Simulation summary

| Formula | Space group | Method | Theoretical band gap [eV] |
|---|---|---|---|
| rhombohedral Ga2CaSb2O7 | R32 | HSE06 hybrid DFT | 4.26 |